Calculations on La2RhIrGe2 (space group Pmc21) with r2SCAN meta-GGA yield an average interband dielectric loss factor ε″ over the 800–2500 nm band of 41.
Calculations on Cu4LaY3 (space group P4/mmm) with r2SCAN meta-GGA yield an average interband dielectric loss factor ε″ over the 800–2500 nm band of 29.